| formula | space group | system | functional | remark | result | experiment |
|---|---|---|---|---|---|---|
| NiRu$_3$ | Pmm2 | - | DFT-PBEsol | - | electronic density of states near the Fermi level (within about 0.2 eV) 1.000 states/eV per atom; mean magnitude of the group velocity on the Fermi surface 3.567 10⁵ m/s; Hill shear modulus 152.7 GPa; VRH-averaged elastic modulus E 394.9 GPa; ν$_H$ 0.293; v$_L$ (polycrystal) 6.636 km s⁻¹ | - |
| Pd$_5$Mg$_2$P$_2$ | P4/mmm | - | DFT-PBEsol | - | electronic density of states near the Fermi level (within about 0.2 eV) 0.225 states/eV per atom; Hill shear modulus 52.69 GPa; VRH-averaged elastic modulus E 141.2 GPa; elastic constant C$_{11}$ 212.9 GPa; elastic constant C$_{12}$ 84.72 GPa; elastic constant C$_{13}$ 129.6 GPa | - |
| SrCaCu2As2 | P-3m1 | +0.75% uniaxial strain along [0001] | rMS-RPBEl | - | electronic density of states near the Fermi level (within about 0.2 eV) 0.107 states/eV per atom | - |
| MnPdCoFe$_3$ | P3m1 | - | DFT-HSE06 | - | electronic density of states near the Fermi level (within about 0.2 eV) 0.564 states/eV per atom; electron spin polarization in an energy window around E$_F$ -56.83 %; highest spin magnetic moment among all atomic sites 4.128 Bohr magnetons | - |
| Ni$_3$PdFe$_2$Re$_4$ | P4mm | - | DFT (LDA) | - | electronic density of states near the Fermi level (within about 0.2 eV) 1.109 states/eV per atom; electron spin polarization in an energy window around E$_F$ 10.05 %; highest spin magnetic moment among all atomic sites 1.782 Bohr magnetons | - |
| CoLaAs | I4$_1$md | using the LaPtAs cell parameters | DFT-r2SCAN | - | electronic density of states near the Fermi level (within about 0.2 eV) 0.107 states/eV per atom; electron spin polarization in an energy window around E$_F$ 17.91 %; Hill shear modulus 46.33 GPa; VRH-averaged elastic modulus E 112.4 GPa; elastic constant C$_{11}$ 125.8 GPa; elastic constant C$_{12}$ 33.67 GPa | - |
| AgPt3Cu2Al3 | Pmm2 | - | SCAN | - | electronic density of states near the Fermi level (within about 0.2 eV) 0.383 states/eV per atom | - |
| TiHf$_2$Te$_6$ | C2/m | (100) in-plane biaxial strain of +2% | rev-vdW-DF2 | - | electronic density of states near the Fermi level (within about 0.2 eV) 0.354 states/eV per atom; strain-induced change in total energy 2.726 meV atom⁻¹; mean in-plane normal stress in the tension-positive convention 0.684 GPa | - |
| Pb$_2$Se$_3$ | R$\bar{3}$c | - | vdW-DF | - | electronic density of states near the Fermi level (within about 0.2 eV) 0.888 states/eV per atom | - |
| RuV$_5$Ge$_2$ | P$\bar{4}$m2 | - | HSE03 | - | electronic density of states near the Fermi level (within about 0.2 eV) 0.420 states/eV per atom | - |
| MnSn$_2$ (manganese distannide) | I4/mcm | +2.4% axial strain along [001] at fixed cross-section | SCAN | - | electronic density of states near the Fermi level (within about 0.2 eV) 0.493 states/eV per atom; electron spin polarization in an energy window around E$_F$ -13.55 %; highest spin magnetic moment among all atomic sites 2.778 Bohr magnetons | unstrained MnSn2 (tetragonal, I4/mcm): ordered moment = 2.3 μB (for Mn, neutron diffraction) |
| WSnS$_2$Se$_2$ | Pm | 4 GPa | DFT (LDA) | - | electronic density of states near the Fermi level (within about 0.2 eV) 0.282 states/eV per atom | - |
| Au4AgSn | C2/m | - | MS1 | - | electronic density of states near the Fermi level (within about 0.2 eV) 0.245 states/eV per atom | - |
| PdZr$_2$Si$_2$ | Immm | - | TPSS | doubtful: the average over energy may be far from the value at the Fermi level itself, and can even change the other way | electronic density of states near the Fermi level (within about 0.2 eV) 0.621 states/eV per atom | - |
| Pt$_4$ScMgSi$_2$ | Amm2 | - | DFT-HSE06 | - | electronic density of states near the Fermi level (within about 0.2 eV) 0.227 states/eV per atom | - |
| PbSnCa$_2$AsP | P4mm | (001) in-plane biaxial strain of +1% | DFT-r2SCAN | - | electronic density of states near the Fermi level (within about 0.2 eV) 0.232 states/eV per atom; strain-induced change in total energy 2.000 meV atom⁻¹; mean in-plane normal stress in the tension-positive convention 1.133 GPa | - |
| Ag7Ga2 | P-3m1 | +2% uniaxial strain along [0001] | TPSS | - | electronic density of states near the Fermi level (within about 0.2 eV) 0.269 states/eV per atom | - |
| Fe (iron) | Fm$\bar{3}$m | strained +1.2% in shear between [001] and [110] | r2SCAN-L | - | electronic density of states near the Fermi level (within about 0.2 eV) 1.161 states/eV per atom; mean magnitude of the group velocity on the Fermi surface 4.200 10⁵ m/s; electron spin polarization in an energy window around E$_F$ 19.43 %; highest spin magnetic moment among all atomic sites 1.018 Bohr magnetons; strain-induced change in total energy 13.11 meV atom⁻¹; tangential stress 2.777 GPa | unstrained Fe (γ, Fm-3m): ordered moment = 0.7 μB (for Fe, neutron diffraction) |
| CoCa$_2$O$_2$Cl$_2$ | I4/mmm | - | rev-vdW-DF2 | - | electronic density of states near the Fermi level (within about 0.2 eV) 0.470 states/eV per atom; electron spin polarization in an energy window around E$_F$ -73.11 %; highest spin magnetic moment among all atomic sites 1.816 Bohr magnetons | - |
| IrTi$_3$ | Fm$\bar{3}$m | - | DFT-PBEsol | not the ground state | electronic density of states near the Fermi level (within about 0.2 eV) 1.487 states/eV per atom; mean magnitude of the group velocity on the Fermi surface 3.164 10⁵ m/s; electron spin polarization in an energy window around E$_F$ -4.16 %; Hill shear modulus 66.85 GPa; VRH-averaged elastic modulus E 178.4 GPa; highest spin magnetic moment among all atomic sites 0.304 Bohr magnetons | - |
| TlGaMn$_4$ | Cmmm | - | MGGAC | - | electronic density of states near the Fermi level (within about 0.2 eV) 0.976 states/eV per atom | - |
| LiNi5 | Cmmm | - | PBEsol+SOC | - | electronic density of states near the Fermi level (within about 0.2 eV) 1.264 states/eV per atom; highest spin magnetic moment among all atomic sites 0.533 Bohr magnetons; maximum absolute site-resolved orbital moment m$_{orb}$ 0.052 Bohr magnetons | - |
| In$_4$BAs$_4$Sb | R3m | - | DFT-PBEsol | - | electronic density of states near the Fermi level (within about 0.2 eV) 0.071 states/eV per atom | - |
| La$_2$AsTe | P6$_3$/mmc | - | PBEsol+SOC | - | electronic density of states near the Fermi level (within about 0.2 eV) 0.528 states/eV per atom | - |